Calculations on an O atom (of a hydroxyl; neighbours Zn at 1.86 Å (which has 3 O), Zn at 1.96 Å (5 O); H at 0.983 Å; 0.98 Å from the defect) at interstitial H (charge +1; as a hydroxyl; nearest metals Zn at 2.3 Å, Zn at 2.4 Å, Ga at 2.5 Å, Ga at 2.8 Å and In at 3.2 Å) in amorphous InGaZnO4 (cooled at 270 K/ps) with r2SCAN with a full core hole (remark: such values missed their lab check; a learned potential made the glass) yield a defect-induced shift of the same atom's O K-edge onset of 1.49 eV and an O K-edge XAS spectral centroid relative to that of the same atom in the absence of the defect of 0.32 eV.
Calculations on an O atom (neighbours In at 2.10 Å (which has 5 O), In at 2.10 Å (5 O), In at 2.10 Å (5 O); 3.16 Å from the defect) at an O vacancy (charge +2; the missing O was bonded to 3 In; nearest metals In at 2.1 Å, In at 2.1 Å, In at 2.3 Å, In at 3.5 Å and In at 3.6 Å) in amorphous In2O3 with r2SCAN with a full core hole (remark: such values missed their lab check; a learned potential made the glass; includes a lasting rearrangement of the glass) yield a defect-induced shift of the same atom's O K-edge onset of 0.02 eV and an O K-edge XAS spectral centroid relative to that of the same atom in the absence of the defect of 0.01 eV.